hexagonal close-packed Ir(101̄0) slab, 14.3 Å film / MEAM (force field) / surface formation energy 2.86 J/m²
Ag₂CeYSe₄ (space group C2/m) / PBE0 / magnetic moment 0.12 μB/atom
monoclinic Ga₂O₃(100) slab, 11.9 Å film / HSE06@PBE / calculated bandgap 3.94 eV; vs experiment: bulk Ga2O3 (β, C2/m): optical gap = 4.7 eV (single crystal, (100) face, UV transmission)
Cd3HgTeS3 (space group Cm) / GGA-PBEsol / ΔE_mix vs. Cm Cd₃HgTe₄ and Cm Cd₃HgS₄ 31.66 meV per atom
NaI₃O₈ (space group P4̄) / PBE0 / calculated bandgap 5.23 eV
beta-MoB₂(112̄0) slab (space group R3̄m), 7.5 Å film / GGA-PBE / ⟨dNN⟩ 1.899 Å / extent of the slab's atomic coordinates along the surface normal 6.176 Å / minimum interatomic distance 1.667 Å
Pb₆SeS₅ (space group C2/m), Bi_Pb (site 1 of 2), 16.7% Bi / GGA-PBE / calculated widest band gap in the vicinity of the Fermi level 0.347 eV / calculated E_gap (HOMO-LUMO) 0.000 eV
TiIrO4 (space group Cmmm) / vdW-DF-cx / cell volume per atom 10.6 Å³ per atom
MoSSe (space group P3̄m1), 2D form, 2 layers / r2SCAN+rVV10 / ionization energy 5.99 eV
ZrTiSiGe (space group P21/m), (010) surface, 3.7 Å film / GGA-PBE (remark: doubtful: it includes the strain energy of another functional's geometry) / surface formation energy 1.73 J/m²
Fe₂Co (space group Fmmm) / GGA-PBE / formation energy from the elements -0.02 eV/atom
CdHgZnS3 (space group Cm), (010) surface, 8.1 Å film / PBE+D3 (remark: doubtful: it includes the strain energy of another functional's geometry) / surface formation energy 0.58 J/m²
ordered Cd₀.₂₅Hg₀.₇₅Se (space group P4̄3m) / PET-OMAD-S+D3(BJ) (machine-learned potential) / cell volume per atom 27.7 Å³ per atom
MgSiO3 (space group C2/m), (100) surface, 10.3 Å film / GGA-PBEsol / surface formation energy 1.13 J/m²
L10 NiFe(110) slab (space group P4/mmm), 7.0 Å film / r²SCAN / surface formation energy 2.58 J/m²
Hf₂Si (space group I4/mcm), V_Si×, 24-atom cell, Si-rich / LDA / formation enthalpy 3.86 eV
Cd₃F₂Br₃Cl (space group Fmm2) / GGA-PBEsol (remark: doubtful) / hole effective mass mh* harmonically averaged over directions 1.692 m_0
ordered Hf₀.₅Ti₀.₅O₂ (space group C2/m) / GGA-PBEsol / cell volume per atom 12.7 Å³ per atom
NaYBi (space group I4/mmm), (100) surface, 9.0 Å film / GGA-PBE / electron work function 3.12 eV
GaBP₂ (space group P3m1), Si_Ga, 1 in 9 / PW91 (remark: doubtful) / total magnetic moment per cell 0.114 Bohr magnetons / largest on-site spin moment 0.002 Bohr magnetons
Ca2NCl (space group P-3m1), (11-20) surface, 7.2 Å film / HSE06@PBE / ionization energy 3.31 eV
GaAlAsSb (space group R3m), V_Al×, under +0.8% of biaxial strain in the (0001) plane (on the ordered crystal's own axes), 28-atom cell, from the pure elements / r²SCAN (remark: doubtful) / formation enthalpy 3.47 eV
ordered Ga₀.₅Al₁.₅O₃ (space group Pm), Gaᵢ×, 30-atom cell, from the pure elements / PET-OMat-S (machine-learned potential) / formation enthalpy 6.54 eV
TaTiSi₂(112̄0) slab (space group R3̄m), 3.6 Å film / GGA-PBEsol / electron work function 4.44 eV
CrB-type BaPb(001) slab (space group Cmcm), 12.0 Å film / AM05 / surface formation energy 0.55 J/m²
YB₂C₂ (space group P4/mbm), Cl_B, 1 in 16 / GGA-PBE (remark: doubtful: it includes the strain energy of another functional's geometry) / ΔE_sub 5.53 eV
CuGaAl(110) slab (space group F4̄3m), 8.1 Å film / LDA (remark: doubtful) / density of states N(E) averaged over approximately EF ± 0.2 eV 0.472 states/eV per atom
γ-InSe (space group R3m), sheet, 2 layers / PBE+D3(BJ) / ionization energy 5.63 eV
TiSnSe₄ (space group P2/m) / optB88-vdW / density of states N(E) averaged over approximately EF ± 0.2 eV 0.299 states/eV per atom
CaCu5-type LaCu₅ (space group P6/mmm) / r²SCAN / density of states N(E) averaged over approximately EF ± 0.4 eV 0.594 states/eV per atom
ordered In₀.₅Ga₀.₅As (space group Cm), S_As (site 6 of 6), 16.7% S / PBE+D3(BJ) / calculated E_gap (HOMO-LUMO) 0.000 eV
hexagonal Na₃Bi (space group P6₃/mmc), V_Na×, 24-atom cell / r²SCAN (remark: doubtful: the moment doesn't fit the electron count, so bands are partly filled on this k-mesh) / calculated E_gap (HOMO-LUMO) 0.000 eV